DFT results

At the RPBE//PBE0-D3(BJ) level, the gas-phase reaction Al(N(CH3)2)2(acac) → Al(N(CH3)2)(CH3N)(acac) + CH3 (acac: acetylacetonate) (remark: not checked against measurements) shows a Δ_rH(298 K) of 309.0 kJ/mol.
At the r2SCAN+rVV10//rev-vdW-DF2 level, Al(N(CH₃)₂)* → Al* + N(CH₃)₂* on the Mo(111) surface (remark: this method puts whole depositions too far uphill) shows a reaction energy at infinite separation of the adsorbed species of -0.16 eV.
At the DD-PBE0 on HSE06 geometries level, a pair made of a substitutional arsenic impurity at the silicon site and fluorine at an interstitial site (As_Si–Fᵢ) in low quartz (silicon(IV) oxide) (charge +1, spin 1/2, about C1 symmetry, nucleus: Si with 4 O at 1.60 to 1.65 Å, 2.57 Å from the atom with the most spin) shows a N↑ − N↓ in the atom's Voronoi cell of -0.006 electrons.
At the RPBE//rev-vdW-DF2 level, CH₃C(C)CHC(CH₃)CHO* + O* -> CH₃C(C)CHC(CH₃)CO* + OH* on Ru (0001) (remark: a lower path, on which other bonds change too, may exist) shows an E_a relative to separately adsorbed reactants of 1.57 eV.
At the PBE0-D3(BJ) level, the gas-phase reaction SiMe3(NHtBu) → SiMe3 + NHtBu shows a r(Si-N), leaving ligand, reactant geometry of 1.730 Å, a total Wiberg-Mayer bond order to the leaving ligand of 0.88, a relaxed stretching force constant of the bond being broken of 387 N/m, a q_Bader(LG), reactant (LG = leaving group) of -0.79 e and a ΔE_elec for dissociation into unrelaxed fragments of 423 kJ/mol.
At the rev-vdW-DF2//r2SCAN+rVV10 level, the reaction HF(g) → HF(surface, split or whole) on H-saturated Si(110) (one H bonded to each top Si atom) after 3.2 HF per nm² have been adsorbed (1.25 nm² cell) (remark: r2SCAN+rVV10 missed its lab check on metals; a rebuilt layer, which a real surface needn't reach) shows a mean ΔE_rxn from zero up to this coverage of -0.96 eV and a mean ΔE_rxn from 2.4 nm⁻² up to this coverage of -1.04 eV.
At the DFT-r2SCAN level, the B_Si substitutional defect at the (114) symmetric [11̄0]-tilt grain boundary in C11b MoSi₂ (substituting for Si 0.7 Å from the boundary plane, one solute atom per 0.81 nm²) (remark: not checked against measurements) shows a segregation energy from substitutional solution in the MoSi₂ bulk (negative when the solute is bound) of -0.96 eV.
At the r2SCAN on HSE06 geometries level, a substitutional chlorine atom (Cl_C) in carbon (C) in #227 (charge +1, spin 1, about C2v symmetry, nucleus: C with 4 C at 1.53 to 1.56 Å, 2.55 Å from the atom with the most spin, mean of 2 alike) (remark: in a test radical the isotropic part was over 25% off the all-electron value) shows a ¹³C isotropic hyperfine parameter a_iso of 8.42 MHz and a b(¹³C) (where A∥ = a + 2b) of -0.47 MHz.
According to DFT-PBEsol, ruthenium at the [11̄0] tilt Σ11 (113) symmetric coincidence-site-lattice grain boundary in FCC Cu (one solute atom per 0.85 nm²) (remark: only its sign in r2SCAN was checked against measurements) has a Rice-Wang change in work of separation per solute atom, solute at its most stable site on either fracture surface (negative if embrittling) of 0.03 eV.
At the r2SCAN+rVV10 level, scandium-doped tetragonal Hf₀.₅Zr₀.₅O₂ (space group P42/nmc) with Sc on 18.8% of its cation sites and compensating vacancies on 4.69% of its O sites (stress-free, one quasi-random Hf13Zr13Sc6O61 cell) (remark: this method missed its lab check; the tetragonal cell is distorted, and is tetragonal only on average; nearer to cubic than to tetragonal) shows an average clamped static dielectric constant of 29.9, a smallest principal value of ε_r^S (static) of 25.6, a median principal value of the static relative permittivity tensor, constant strain of 30.3 and a highest principal static relative permittivity at constant strain of 33.8.
According to DD-r2SCAN, a substitutional beryllium impurity at the gallium site (Be_Ga) in wurtzite gallium mononitride (in its lowest form at each charge) (remark: not checked against measurements) has a transition level ε(0/-) measured from the VBM of 0.67 eV, a rate of change with pressure of E_T − E_V for the (0/-1) level of -22 meV/GPa and a pressure coefficient of E_C − ε(0/-1) of 59 meV/GPa. In the lab, GaN (P63mc) shows a defect level above the valence band of 127 meV (for Be, acceptor, Be-implanted and annealed, variable temperature Hall).
According to DD-PBE0 on HSE06 geometries, a substitutional gallium impurity at the aluminum site (Ga_Al) in sapphire (aluminum(III) oxide) (charge -1, spin 1/2, about C3 symmetry, nucleus: O with 3 Al at 1.81 to 1.92 Å, 2.26 Å from the atom with the most spin, mean of 3 alike) (remark: this charge is never the stable one) has a ¹⁷O isotropic hyperfine coupling constant of -52.8 MHz, an axial component of the ¹⁷O hyperfine tensor, (A∥ − A_iso)/2 of -5.53 MHz, a ¹⁷O NQCC of 2.43 MHz and a N↑ − N↓ in the atom's Voronoi cell of 0.039 electrons.
At the LAK with a full core hole on r2SCAN geometries level, an O atom (neighbours Zn at 1.90 Å (which has 3 O), Ga at 1.96 Å (5 O), In at 2.23 Å (5 O), In at 2.49 Å (5 O); 3.26 Å from the defect) at an O vacancy (charge +2; the missing O was bonded to 1 Ga and 2 Zn; nearest metals Zn at 2.1 Å, Zn at 3.1 Å, Zn at 3.3 Å, Zn at 3.4 Å and In at 3.4 Å) in low-density a-InGaZnO₄ model with ρ = 5.24 g·cm⁻³ (1 eV broadening, energy scale calibrated to ZnO's measured peak) (remark: not checked against measurements; a learned potential made the glass; includes a lasting rearrangement of the glass) shows an O K-edge absorption intensity at the top of peak 1 of 2 (as a cross section) of 0.98 Mb and a σ_peak (O K-edge, 2nd of 2 peaks) of 0.62 Mb.
At the PBE0-D3(BJ) on r2SCAN+rVV10 geometries level, the reaction Si-H + HF → Si-F + H2 of one molecule with one Si-H bond in Si₅₂N₅₆H₁₆ model of Si-rich a-SiN:H with 13% hydrogen content (at one 1.47 Å bond picked for a low transition state, with the attacked Si bonded to 1 H and 3 N, and the leaving H to 1 Si) (remark: the same calculation in r2SCAN+rVV10 missed its lab check on reaction energies; the glass is a bond-switching model) shows an energy change on reaction (starting from the free gas and the empty glass, by-product lost to the gas phase, negative if energetically favoured) of -1.21 eV.
At the a collision-limit estimate on PBE0-D3(BJ) level, the gas-phase reaction MoMeCl5 → MoCl5 + Me (remark: not checked against measurements; at the collision or kT/h limit) shows a log10 of an upper bound on the high-pressure rate constant in s⁻¹ at 200 °C of 13.0 and a log10 of an upper bound on the high-pressure rate constant in s⁻¹ at 300 °C of 13.1.
According to PBE0-D3(BJ)//ωB97X-D3(BJ), gaseous Ta(NEt2)3 (name: tris(diethylamido)tantalum) has a singlet–triplet electronic energy gap (E_T − E_S) of 0.13 eV.